Calculated properties

Within PBE, Pd3Pt5Ge4Si4 (Cm) is found to have a formation energy from the elements of -0.6 eV atom⁻¹. Within LDA, an ultrathin sheet of WSeTe (Pnma) (number of layers: 1) is found to have an ionization energy of 5.1 eV.